an independent-particle absorption spectrum (r2SCAN, shifted to HSE06's gap) predicts that koechlinite (Bi2MoO6) (gap: HSE06, wavelength: 589, thickness: 500) has a calculated optical absorption edge minus bandgap of 0.34 eV, an index of refraction n for 589 nm light of 2.47 and an optical anisotropy Δn (589 nm) of 0.111.
r2SCAN meta-GGA predicts that LiMg6 (R-3, rhombohedral) has a shear modulus μ of 15 GPa and an elastic modulus of 39 GPa.
r2SCAN meta-GGA predicts that TmNiSi2 (Cmcm, orthorhombic) has a formation energy of -0.86 eV atom⁻¹.
r2SCAN meta-GGA gives Sc2CoIn8 (P4/mmm, tetragonal) a majority-minus-minority spin polarisation of the current of 0.00 %, a smallest unscreened plasma frequency for any polarisation direction of 3.03 eV, a ħω_p (largest principal component) of 4.73 eV, a ρλ product of 18.5 10⁻¹⁶ Ω m², a ρ × λ (best axis) of 15.5 10⁻¹⁶ Ω m² and a ρ_0λ along the worst transport axis of 30.2 10⁻¹⁶ Ω m².
r2SCAN meta-GGA predicts that Ca3Cu6Ga5 (Immm, orthorhombic) has a ħω_p (r²SCAN) of 4.49 eV, a ρ(300 K) for 8 nm × 8 nm wire from r2SCAN of 38.8 micro-ohm cm, an electrical resistivity due to phonon scattering at 77 K, calculated with Ziman's formula and the r2SCAN functional of 5.50 micro-ohm cm, a r2SCAN Drude scattering time τ at room temperature of 8.5 fs, a phonon-limited temperature coefficient of resistivity α (r2SCAN, 300 K) of 0.350 % per K and a maximum-to-minimum directional resistivity ratio of 1.23.
r2SCAN0 predicts that Ba2CuScO4 (P4/mmm, tetragonal) has a formation energy of -2.85 eV atom⁻¹.
r2SCAN meta-GGA gives the (20-1) face of Y2FeSi2 (C2/m, monoclinic) a surface energy γ of 1.02 J/m².
r2SCAN meta-GGA gives CoSbS (cobalt antimony sulfide) (P2_13, cubic) a formation energy of -0.35 eV atom⁻¹.
r2SCAN meta-GGA predicts that the (10-12) face of V2AlN (P6_3/mmc, hexagonal) has an electron work function of 3.85 eV.
Meep, on r2SCAN gives Mg4RhGa3 (Pmm2, orthorhombic) a contrast of the reticle's dense line/space pattern of 94.0 % and a reticle-induced offset in best focus between two pitches of 18.7 nm.
HSE06 hybrid DFT gives LiTbO2 (Pnma, orthorhombic) (remark: 4f levels left out) a calculated lowest direct bandgap of 6.24 eV.
r2SCAN meta-GGA predicts that Sc5SbSe4 (C2/m) has a K_0 of 82 GPa.
r2SCAN+rVV10 predicts that YCuSb2 (P4/nmm) has a calculated E_g of 0.00 eV.
Eliashberg theory (on r2SCAN's linear response, with PBEsol's spin-orbit correction) predicts that LaAg2Sb2 (Cmcm, orthorhombic) has a Sommerfeld coefficient γ (r2SCAN, SOC-corrected where applicable) of 5.71 mJ/(mol K²), an anisotropic Migdal–Eliashberg critical temperature T_c (r²SCAN, SOC-corrected where applicable) of 1.1 K, a λ of 0.53, a r2SCAN-based isotropic Migdal–Eliashberg critical temperature corrected for spin-orbit interaction where applicable of 0.7 K, a r2SCAN London penetration depth λ_L in the clean limit, including any SOC correction of 62 nm and a ξ_0 (clean limit, r2SCAN + any SOC correction) of 852 nm.
r2SCAN meta-GGA gives Cu3N (copper nitride) (Pm-3m, cubic) a net magnetization of 0.00 μ_B/atom.
G₀W₀@PBEsol predicts that ZrFe3 (R-3m, rhombohedral) (start: PBEsol) has a τ_e at 2 eV (G₀W₀, PBEsol starting point) of 3.7 fs, an electron inelastic mean free path at 2 eV (G0W0 on top of PBEsol) of 0.6 nm, a quasihole lifetime at 2 eV from one-shot GW on top of PBEsol of 3.3 fs, a hot-hole inelastic scattering length at 2 eV by G0W0 starting from PBEsol of 0.4 nm, an electron inelastic mean free path at 5 eV (G0W0 on top of PBEsol) of 0.4 nm and an IMFP of majority-spin electrons relative to minority-spin electrons at 2 eV (single-shot GW, PBEsol orbitals) of 3.7.